DFT (r2SCAN) gives an O atom (neighbours Zn at 1.91 Å (which has 3 O), In at 2.06 Å (4 O), In at 2.29 Å (6 O); 1.98 Å from the defect) with the most spin in its sphere at an O vacancy holding one H (charge 0; as H on metal; the missing O was bonded to 1 In and 2 Zn; nearest metals Zn at 1.8 Å, In at 1.9 Å, Zn at 2.1 Å, Zn at 2.5 Å and Zn at 3.2 Å) in low-density a-InGaZnO4 (ρ = 5.24 g/cm³) (remark: not checked against measurements; a learned potential made the glass; this form is never the stable one in HSE06) an isotropic hyperfine interaction constant of the ¹⁷O nucleus of -70.0 MHz, a smallest-magnitude principal value of the ¹⁷O hyperfine tensor of -46.0 MHz, a ¹⁷O hyperfine tensor eigenvalue of second-largest magnitude of -46.0 MHz and a principal ¹⁷O HFCC (largest in magnitude) of -118 MHz.